Computed values

We ran r²SCAN on As2IrNiSr [I-4m2, #119] and found that its colour CIELAB (L*) is 69, its colour CIELAB (a*) is 7, its colour CIELAB (b*) is 6 and its colour CIELAB (C*) is 9. We ran r²SCAN on Au2Ca3Sn4 [C2/m, #12] and found that its colour CIELAB (L*) is 82, its colour CIELAB (a*) is -2, its colour CIELAB (b*) is 1 and its colour CIELAB (C*) is 3.